Crystal, Functional, Remark, Electron barrier [eV], Hole barrier [eV]
ZnO(0001) contacted by Ni3Sn4, r2SCAN with HSE06 band edges, this method failed its lab check, 0.00, 2.49
ZrAl3 on 4H-SiC(000-1), r2SCAN with HSE06 band edges, this method failed its lab check, 2.11, 1.03